First-principles data

Q: What does r2SCAN+rVV10 give for MgO2Zn [Imma, orthorhombic] (remark: doubtful: it includes the strain energy of another functional's geometry)?
A: The enthalpy of formation is -2.4 eV atom⁻¹.